DFT results

* lonsdaleite (C) (space group P63/mmc), +1.6% biaxial strain in the (0001) plane, other dimensions held: revPBE+D3(BJ) theoretical lowest direct band-gap energy E_dir 4.881 eV; vs lab value: unstrained C (diamond, Fd-3m): smallest direct gap = 7.3 eV (298 K)
* MoSeTe (space group Pm, monoclinic), +1.5% uniaxial strain along [001]: HSE06@PBE theoretical lowest direct band-gap energy E_dir 1.242 eV
* Pb6SnS7 (space group R-3m, rhombohedral), at 4.5 GPa: HSE06 theoretical lowest direct band-gap energy E_dir 0.464 eV
* Ge2STe (space group Cm, monoclinic), -2.25% biaxial strain in the (100) plane: PW91 theoretical lowest direct band-gap energy E_dir 0.641 eV
* PbSnTe2 (space group R-3m, rhombohedral): LDA (remark: doubtful: the gap is so narrow that the bands may be crossed or inverted) theoretical lowest direct band-gap energy E_dir 0.140 eV
* ScInN2 (space group P4/mmm, tetragonal): GW (G₀W₀@PBE) theoretical lowest direct band-gap energy E_dir 1.174 eV
* CdHgSe2 (space group R3m, rhombohedral), -3% biaxial strain in the (0001) plane, other dimensions held: r2SCAN (remark: doubtful: the gap is so narrow that the bands may be crossed or inverted) theoretical lowest direct band-gap energy E_dir 0.111 eV
* orthorhombic SiS2 (space group Ibam): GW (G₀W₀@PBE) theoretical lowest direct band-gap energy E_dir 4.859 eV
* ζ-niobium(V) oxide, -0.8% uniaxial strain along [010]: HSE06+D3(BJ) theoretical lowest direct band-gap energy E_dir 4.197 eV; vs lab value: unstrained Nb2O5 (orthorhombic, Pbam): band gap = 3.5 eV
* WMoSe2Te2 (space group P-6m2, hexagonal), +0.5% biaxial strain in the (0001) plane: r²SCAN+D3(BJ) theoretical lowest direct band-gap energy E_dir 0.338 eV
* B6Sb (space group R-3m): HSE06@PBE theoretical lowest direct band-gap energy E_dir 3.090 eV
* SrAl2TiO6 (space group P4/mmm, tetragonal): optB88-vdW theoretical lowest direct band-gap energy E_dir 0.874 eV